{"formula": "bare monoclinic ZrO2(-111)", "case": "surface Zr atom (bonded to 6 O and H; 0.8 Å below the adsorbate-free surface's top heavy atom; one of 2 alike) beside reacted trisilylamine (split into SiH3 (on O) and H6NSi2 (on Zr)), coverage 0.75 per nm²", "xc": "r2SCAN ΔSCF on r2SCAN+rVV10 geometries", "remark": "its lab check passed, but had no case like this; its calibration, in a metal, may not carry over; other products may be lower; less sure for a transition metal in a compound", "core-level Zr 3d5/2 binding energy (from the vacuum level of the adsorbate-free surface, calibrated to one measured line) [eV]": 186.59}